Simulation summary

HSE06 predicts that interstitial Ar in ZrO2 (space group Pca21) (remark: the carriers may be the host's own; a lower state may be missing; a charge may not be stable; this method missed its lab check on levels) has an emission FWHM at 300 K for hole capture in charge state -1 of 0.66 eV.
HSE06 gives H on O's site in HfZrO4 (space group P-1) (an ordered alloy, on the 2i site with 1 Hf + 2 Zr + 1 O neighbours at a mean 2.20 Å) (remark: the carriers may be the host's own; a charge may not be stable; this method missed its lab check on levels) an emission FWHM at 300 K for hole capture in charge state 0 of 0.61 eV.
HSE06 gives the $\mathrm{C_{Ga}}$ defect in GaSb (remark: an unsure finite-size correction; a lower state may be missing; this method missed its lab check on levels) an emission FWHM at 300 K for hole capture in charge state 0 of 0.18 eV.
HSE06 predicts that W on La's site in hexagonal La2O3 (space group P-3m1) has an emission FWHM at 300 K for hole capture in charge state +2 of 0.71 eV.
HSE06 gives the $\mathrm{Si_{Al}}$ defect in ScAl$_7$N$_8$ (space group Cm, no. 8) (ordered compound, not a random alloy, Wyckoff site 4b, 4 × N at d$_{avg}$ = 1.89 Å) (remark: a lower state may be missing; a charge may not be stable; this method missed its lab check on levels) an emission FWHM at 300 K for hole capture in charge state 0 of 0.76 eV.
HSE06 gives the $\mathrm{Ru_{i}}$ defect in In$_4$AsP$_3$ (space group P$\bar{4}$3m, no. 215) (alloy with ordered site occupancies) (remark: a lower state may be missing; this method missed its lab check on levels) an emission FWHM at 300 K for hole capture in charge state 0 of 0.29 eV.
DD-RSH-CAM predicts that the $\mathrm{P_{Se}}$ defect in cristobalite-like GeSe$_2$ (space group I$\bar{4}$2d, no. 122) (remark: this method missed its lab check on levels) has a FWHM at 300 K of the luminescence from electron capture by a centre of charge 0 of 0.32 eV.
DD-RSH-CAM predicts that the $\mathrm{Ge_{Se}}$ defect in 3R-InSe (Wyckoff 3a site, 3-fold coordinated by In, mean neighbour distance 2.65 Å) has an emission FWHM at 300 K for hole capture in charge state -1 of 0.26 eV.
DD-RSH-CAM predicts that the $\mathrm{Be_{Mg}}$ defect in MgO has a FWHM at 300 K of the luminescence from electron capture by a centre of charge +1 of 0.82 eV.
DD-RSH-CAM gives the $\mathrm{Sb_{Cd}}$ defect in hawleyite (CdS) (remark: a charge may not be stable) a FWHM at 300 K of the luminescence from electron capture by a centre of charge +2 of 0.45 eV.
DD-RSH-CAM gives the $\mathrm{Cr_{i}}$ defect in anatase (TiO$_2$) (remark: a lower state may be missing; this method missed its lab check on levels) a FWHM at 300 K of the luminescence from electron capture by a centre of charge +4 of 0.86 eV.
HSE06 gives the $\mathrm{Ni_{i}}$ defect in GaAs (remark: a lower state may be missing; this method missed its lab check on levels) a FWHM at 300 K of the luminescence from electron capture by a centre of charge +1 of 0.24 eV.